Q: What does DFT (r2SCAN) give for a Ga atom (bonded to 4 O; 3.98 Å from the defect) at an O vacancy with one H 2.1 Å away (charge +1; as H on metal; the missing O was bonded to 3 Ga; the metals nearest to the vacant site are Ga at 1.9 Å, Ga at 2.2 Å, Ga at 2.4 Å, Zn at 2.6 Å and Zn at 2.7 Å) in amorphous Ga-Zn oxide (Ga:Zn = 1:2) (remark: not checked against measurements; a learned potential made the glass; without the cell's charged background, about 0.2 eV higher per unit of positive charge; with the core hole its sign may differ)?
A: The Ga 1s binding energy shift without final-state effects, relative to the Ga average in the defect-free film is 0.33 eV and the initial-state chemical shift of the Ga 1s XPS binding energy from the same atom's defect-free value is -0.17 eV.

Q: What does LAK on r²SCAN geometries give for an O atom (bonded to 1 In and 2 Ga; 2.68 Å from the defect) at an O vacancy holding one H (charge -1; as H on metal; the missing O was bonded to 3 In and 1 Zn; nearest metals In at 1.8 Å, In at 2.1 Å, Zn at 2.2 Å, In at 2.3 Å and Ga at 3.2 Å) in amorphous In-Ga-Zn oxide (In:Ga:Zn = 2:1:1) (remark: such values missed their lab check; a learned potential made the glass; it may ionize in a larger cell; metals trap two of the electrons, and in HSE06 such forms are almost never as stable as charge +1)?
A: The ¹⁷O QCC (C_Q) is 5.22 MHz.

Task: estimate the r²SCAN ΔSCF result for a substitutional gallium atom paired with a substitutional platinum atom in diamond cubic elemental silicon in Fd3̄m, no. 227 (charge -1, atom: Si with 3 Si at 2.32 to 2.36 Å and 1 Pt at 2.33 Å, 2.3 Å from the defect) (remark: such values missed their lab check; the ground state's spin is unsure; one k-point can split like atoms by about 0.3 eV; the frozen core may make Si's shifts 10 to 20% too large).
Answer: Si 2p core-electron binding energy shift (ΔCEBE) relative to the pristine lattice -0.93 eV, initial-state term of ΔEB(Si 2p) (defective minus perfect crystal) -0.88 eV and final-state term of the Si 2p CLS (referenced to the defect-free bulk) -0.05 eV

Q: What does HSE06-D3//r²SCAN+rVV10 give for EtOH adsorbed on GaN(0001), with three F for every four top Ga atoms (associative (non-dissociative) adsorption at 0.95 nm⁻²) (remark: not checked against measurements; the slab has an unscreened polarization field; a bond of the surface opens)?
A: The Ead (negative values indicate attraction to the surface) is -2.13 eV.

Task: estimate the rev-vdW-DF2//r²SCAN+rVV10 result for the reaction Si2Cl6 → SiCl3* + SiCl3* (dissociative adsorption; SiCl3 = trichlorosilyl) on bare GaAs(110) (1.35 nm² cell) (remark: not checked against measurements).
Answer: E(product) − E(separated reactants) -1.17 eV

Q: What does PBEsol with a finer k-mesh on r²SCAN+rVV10 geometries give for the Mo/o-ZrO₂/Mo stack in short circuit ((001)-oriented Pca2_1 film, (110)-oriented metal) (8 cation planes thick, bcc Mo strained to fit the film, abrupt single-domain model, polarization counted from cubic fluorite, with 1/2 O removed and 1/2 F added for each outermost cation at its top interface, at the bottom electrode) (remark: the same calculation in r2SCAN+rVV10 missed its lab check; includes any change in the interface's bonding)?
A: The electron barrier change ΔΦn upon polarization switching (away from the electrode minus toward it) is 0.00 eV.

Q: What does hybrid DFT (HSE06) give for a substitutional carbon impurity at the oxygen site paired with a substitutional tin impurity at the gallium site in β-gallium sesquioxide in C2/m, no. 12 (lowest-energy configuration for each charge state) (remark: its two charges lie on unlike sites or axes; not checked against measurements)?
A: The (+1/−1) thermodynamic transition level above the valence band edge is 3.17 eV, the pressure coefficient of the energy separation from the VBM up to the (+1/-1) level is 16 meV/GPa and the pressure coefficient of the (+1/-1) transition level relative to the conduction band, as depth below the CBM is 30 meV/GPa.

Q: What does DFT (r2SCAN) give for vacancy-mediated migration of antimony in zirconium(IV) carbide in Fm3̄m, no. 225 (on the C sublattice, in a pair with one C vacancy) (remark: this method missed its lab check)?
A: The diffusion activation energy at constant vacancy concentration is 3.27 eV.

Q: What does HSE06//r²SCAN+rVV10 give for hydroxylated tetragonal SrTiO₃(001) (SrO termination, reconstructed) with Sr-Sr bridging OH and lattice OH, after replacing 3.3 OH per nm² with Cl (simulation cell with a 1.21 nm² cross-section parallel to the surface)?
A: The shift of the vacuum level from the unmodified surface, relative to the potential deep in the slab is 2.67 eV.

Q: What does RPBE on rescaled rev-vdW-DF2 geometries give for one F atom filling a single Al vacancy in the top atomic layer of the Al-terminated (100) facet of NiAl (remark: the same calculation in rev-vdW-DF2 missed its lab check on pure metals; the clean slab may be magnetic; metastable, as the impurity lies over 1 eV lower away from the site)?
A: The F-for-Al substitutional energy with μ(F) = E(HF, gas) − ½E(H₂, gas) and μ(Al) = E(solid Al) per atom is 1.95 eV.

Task: estimate the rev-vdW-DF2 with HSE06 band edges result for a substitutional nickel impurity at the arsenic site in α-diarsenic triselenide (Wyckoff site 4e with 3 Se neighbors at an average distance of 2.42 Å, chemical potentials set to those of the pure elements) (remark: not checked against measurements).
Answer: defect formation energy E^f for a mid-gap Fermi level 0.98 eV and preferred defect charge q with the electron chemical potential at mid-gap 0.00 e

Q: What does PBE0-D3(BJ)/SMD//B3LYP-D4 give for the aqueous cleavage of the Si-Sb bond of SiH2(OH)-SbH2 (a cluster model of antimony-doped silicon) by water (helped by NH3) (associative attack at 1 molar etchant, with 3 more water molecules included explicitly) (remark: this method missed its lab check; the change with temperature is unreliable)?
A: The log10 k (Eyring, per bond, k in s⁻¹, 80 °C, 1 M etchant) is 3.7.

Task: estimate the r²SCAN+rVV10 result for a shorted MIM capacitor with a wurtzite Al₀.₈₆Sc₀.₁₄N(0001) dielectric and Ir(111) electrodes (single-domain film of 8 cation layers, minority cations ordered in zigzag chains, sharp interfaces, fcc Ir electrodes strained to the film lattice) (remark: this method missed its lab check; includes any change in the interface's bonding).
Answer: electron barrier change ΔΦn upon polarization switching (away from the electrode minus toward it) -0.30 eV and effective charge-screening length l_eff -0.010 Å

Task: estimate the PBEsol ΔSCF on HSE06 geometries result for a Zr atom (bonded to 6 O at 2.01 to 2.15 Å; bonded to the added O; 3.7 Å into the amorphous ZrO2 from the SiO2/ZrO2 interface nearest the channel's lower face) at interstitial O (charge -2; 3.2 Å into the amorphous ZrO2 from the SiO2/ZrO2 interface nearest the channel's lower face) in a stack of ZrO₂/SiO₂ gate stack on Si(001) (remark: atoms' shifts narrowly missed their lab check; one small model of the interface; includes a wider rearrangement of the stack; without the defect, a final state kept from drawing electrons into an empty level; a final state kept from drawing electrons into an empty level).
Answer: Zr 3d BE shift vs. the same atom without the defect -0.08 eV, contribution of initial-state effects to the zirconium 3d XPS shift compared with the same atom without the defect -0.12 eV and final-state (screening) contribution to the Zr 3d binding energy shift relative to the same atom in the defect-free structure 0.04 eV

Q: What does r²SCAN+rVV10//rev-vdW-DF2 give for Hhfac adsorbed on Ir(100) (Hhfac: hexafluoroacetylacetone (enol)) (remark: the same calculation in rev-vdW-DF2 missed its lab check on binding energies)?
A: The harmonic ΔG_ads at 200 °C, 10 Pa is -1.55 eV, the harmonic ΔG_ads at 300 °C, 10 Pa is -1.23 eV and the harmonic ΔG_ads at 400 °C, 10 Pa is -0.91 eV.

Task: estimate the LC-ωPBE-D3(BJ)/SMD//B3LYP-D4 result for the aqueous cleavage of the Si-N bond of Si(NHSiH3)3-NH2 (a cluster model of silicon nitride) by HO2⁻ (keeping its O-O bond) (3 further explicit waters, etchant at 1 mol/L, associative path) (remark: this method missed its lab check; ωB97M-V's Si-N barriers are far below those from measured etch rates).
Answer: Gibbs free energy barrier at 25 °C (largest rise from the reactants or any preceding minimum) 44.6 kJ mol⁻¹ and log10 k (Eyring, per bond, k in s⁻¹, 25 °C, 1 M etchant) 5.0

Task: estimate the LAK on r²SCAN geometries result for an O atom (bonded to 2 In and 1 Ga; 2.88 Å from the defect) at an O vacancy with one H 2.2 Å away (charge -1; as H on metal; the missing O was bonded to 2 In and 1 Ga; the metals nearest to the vacant site are In at 1.4 Å, In at 1.9 Å, Ga at 2.9 Å, Zn at 3.0 Å and Ga at 3.1 Å) in low-density amorphous InGaZnO₄ (5.53 g/cm³) (remark: such values missed their lab check; a learned potential made the glass; it may ionize in a larger cell; metals trap two of the electrons, and in HSE06 such forms are almost never as stable as charge +1).
Answer: ¹⁷O QCC (C_Q) 3.56 MHz

Task: estimate the PBEsol on rescaled r²SCAN geometries result for a free-standing 0.35 nm thick (111) film of gold dialuminide in Fm3̄m, no. 225 (slab of 3 atomic layers cleaved to leave Al 0.87 Å above the underlying Au plane on each face) (remark: not checked against measurements).
Answer: excess energy with respect to bulk at 0 K 0.652 eV/atom and excess energy per unit nominal surface area at 0 K 1.01 J/m2

Q: What does r²SCAN+rVV10 give for the band of the symmetric C-H stretch of CH3 bonded to Si (one mode per cell) at the reacting site before the step Cl* + SiMe3* → SiMe3Cl (earlier: SiMe3Cl dissociates at its bond to Cl) on bare molybdenum (110) substrate (cell covering 1.1 square nanometres) (remark: such values missed their lab check in r2SCAN+rVV10)?
A: The harmonic frequency is 2993 cm-1, the Morse-corrected vibrational frequency is 2864 cm-1 and the harmonic wavenumber with deuterium substituted for hydrogen is 2149 cm-1.

Q: What does r²SCAN molecular dynamics give for the recoil ejection of F from the surface of fluorinated monoclinic HfO₂(001) surface with 7.6 bridging fluorine atoms per square nanometre (one trajectory, outermost F atom with 2 F-Hf bonds to the surface given 13.85 eV at 50° from the outward surface normal, random unshadowed azimuth, cell area 1.06 nm², T = 0 K)?
A: The force on F at 6.95 fs (positive back toward the surface) is 2.51 eV/Å, the force on F at 14.51 fs (positive back toward the surface) is 1.57 eV/Å, the force on F at 22.83 fs (positive back toward the surface) is 1.14 eV/Å, the force on F at 32.76 fs (positive back toward the surface) is 1.08 eV/Å, the force on F at 43.23 fs (positive back toward the surface) is 0.82 eV/Å and the force on F at 54.14 fs (positive back toward the surface) is 0.34 eV/Å.

Task: estimate the DFT (r2SCAN) result for an In atom (with a share of the trapped electrons; neighbours O at 2.12, 2.24, 2.25, 2.34 and 2.36 Å; nearest metal In at 2.87 Å; 3.97 Å from the defect) at interstitial H (charge -1; as a hydroxyl; nearest metals Ga at 2.3 Å, Zn at 2.6 Å, In at 2.7 Å, Ga at 2.7 Å and Ga at 3.0 Å) in a-In–Ga–Zn–O with cation ratio In:Ga:Zn = 3:2:1 (remark: such values missed their lab check, which had only other elements; a learned potential made the glass; it may ionize in a larger cell; metals trap two of the electrons, and in HSE06 such forms are almost never as stable as charge +1).
Answer: C_Q(¹¹⁵In) -264 MHz and EFG tensor asymmetry 0.51

Q: What does hybrid DFT (HSE06) give for a substitutional magnesium impurity at the aluminum site paired with a substitutional sulfur impurity at the nitrogen site in 2H-aluminium nitride (charge +1, spin 1/2, about Cs symmetry, nucleus: Al with 4 N at 1.87 to 1.90 Å, 4.63 Å from the atom with the most spin, mean of 2 alike) (remark: the isotropic part lacks core polarization)?
A: The smallest-magnitude principal value of the ²⁷Al hyperfine tensor is 0.62 MHz, the ²⁷Al principal hyperfine constant Aii (middle in magnitude) is -2.70 MHz and the largest-magnitude principal component of A(²⁷Al) is -2.73 MHz.

Task: estimate the transition-state theory on ωB97M-V//r²SCAN+rVV10 result for the reaction O-H* + Sb(NMe2)3 → O-Sb(NMe2)2* + HNMe2 (first ligand exchange) on hydroxylated α-cristobalite SiO₂(101) with 4.9 single silanols per nm² (cell cross-section 1.63 nm² parallel to the surface) (remark: r2SCAN+rVV10 missed its lab check on barriers; a barrierless path may exist).
Answer: log10 of the rate constant in s⁻¹ from the adsorbed state at 100 °C 10.2, log10 of the rate constant in s⁻¹ from the adsorbed state at 200 °C 10.6, log10 of the rate constant in s⁻¹ from the adsorbed state at 300 °C 10.9 and log10 of the rate constant in s⁻¹ from the adsorbed state at 400 °C 11.0

Q: What does ωB97M-V/C-PCM//B3LYP-D4 with no outer waters give for the aqueous equilibrium [MoO3(HPO4)]²⁻ + H3PO4 + H2O ⇌ [MoO2(HPO4)(H2PO4)(OH)(H2O)]²⁻ (ligand, in any protonation state: phosphate) (remark: not checked against measurements, and ωB97M-V/SMD's mean absolute error on binding constants is 9.3 log units)?
A: The log K value for the reaction at 25 °C is 7.2.

Task: estimate the r²SCAN+rVV10 result for a surface Al atom (bonded to 3 O, and to Cl of the adsorbate; 0.2 Å below the adsorbate-free surface's top heavy atom) beside intact adsorbed ZrCl4 on bare amorphous Al2O3 (coverage 0.90 per nm²) (remark: one small patch, and a learned potential made the glass; at best metastable, as a reacted form is lower).
Answer: d_min(Al–O) 1.68 Å, maximum Al–O bond length 1.78 Å and interatomic distance of the Al-Cl bond (substrate to adsorbate) 2.25 Å

Task: estimate the LDA on r²SCAN+rVV10 geometries result for the Ti/o-Hf₀.₅Zr₀.₅O₂/Ti stack in short circuit ((001)-oriented Pca2_1 film, (0001)-oriented metal) (8 cation planes thick, ordered alloy, hcp Ti strained to fit the film, abrupt single-domain model, polarization counted from cubic fluorite, polarized from bottom to top, with one O moved from the film's outermost layer into the electrode at the top interface, one per 79 Å², neutral cell) (remark: the same calculation in r2SCAN+rVV10 missed its lab check; the film became distorted at an interface).
Answer: total-energy change for uptake of that oxygen atom by the electrode -0.94 eV

Task: estimate the harmonic transition-state theory on rev-vdW-DF2 result for the reaction Cu(P(CH3)3)(acac)* → Cu(CH3C(O)CHC(CH2)O)(P(CH3)3)* + H* on Al-terminated θ-CuAl2(001) precovered with 15.9 Al per nm² (1.83 nm² cell, acac: acetylacetonate) (remark: this method missed its lab check on clean surfaces' barriers; the surface itself rearranges; may be too fast, as any rise to the separated fragments isn't counted).
Answer: log10 of the reactive sticking coefficient at 300 °C 0.0

Task: estimate the RPBE//rev-vdW-DF2 result for the dissociation of adsorbed HCOOH to adsorbed HCO and OH on the Rh(211) surface with CH₂CHCH₂ preadsorbed at a coverage of 2.8 nm⁻² (1.07 nm² of surface per periodic cell) (remark: the layer rearranges into a higher form than its reference, and a lower one may exist; the reactant is unbound in this method, so this means little).
Answer: activation barrier relative to the adsorbed reactant 0.80 eV

Task: estimate the r²SCAN + Landauer transport result for Ni at the Σ3 (111)[1-10] symmetric tilt grain boundary (coherent twin) in fcc Al (substituting for Al, 2.89 solute atoms per nm²) (remark: this method missed its lab check on pure metals' clean boundaries; the solute hardly binds there; the solute's site lies off the boundary plane; may not be converged).
Answer: change in specific resistance relative to the clean grain boundary 0.077 fΩ m², specific resistance (resistance × area) 0.213 fΩ m², average reflection probability R 22.9 % and Landauer conductance per unit area 1.077 ×10¹⁵ S/m²

Task: estimate the RPBE on rescaled r²SCAN geometries result for a free-standing 0.58 nm diameter [100] nanowire of PtAl2 in Fm-3m (9 atoms per repeat, as Al6Pt3, 300 K, current along the wire) (remark: not checked against measurements; gapped, so only thermal carriers conduct and the value is very unsure).
Answer: ballistic conductance Gb 0.0162 G₀, ballistic electrical conductance divided by cross-section area 0.0047 ×10¹⁵ S/m², ballistic conductance per unit area relative to bulk 0.0052 and (σ/τ)/(σ/τ)_bulk at equal constant τ 0.0020

Q: What does DFT (r2SCAN) give for a Ga vacancy near the GaN(0001)/HfO₂ interface (GaN side of interface 1, the Ga-face (0001) of GaN facing HfO₂, 3.5 Å in, 4 N neighbours) (remark: one site in one model; a lower electronic state wasn't relaxed; the defect moves or rebonds away from this site; includes a wider rearrangement of the stack; a broken-symmetry spin state; the same calculation in HSE06 missed its lab check)?
A: The U_eff (q = +1) is -0.79 eV.

Task: estimate the transition-state theory with Eckart tunneling on ωB97M-V//ωB97X-D3(BJ) result for the Ir(CO)₄ + HCl abstraction channel of the gas-phase Cl + IrH(CO)₄ reaction (remark: not checked against measurements; in ωB97M-V at 300 °C it's limited by collisions, so only an upper bound; overstated, as the saddle lies below the reactants; strong spin-orbit coupling is left out).
Answer: log10 of the high-pressure-limit rate constant (cm³ molecule⁻¹ s⁻¹) at 100 °C -9.4, log10 of the high-pressure-limit rate constant (cm³ molecule⁻¹ s⁻¹) at 200 °C -9.4, log10 of the high-pressure-limit rate constant (cm³ molecule⁻¹ s⁻¹) at 300 °C -9.3 and log10 of the high-pressure-limit rate constant (cm³ molecule⁻¹ s⁻¹) at 400 °C -9.3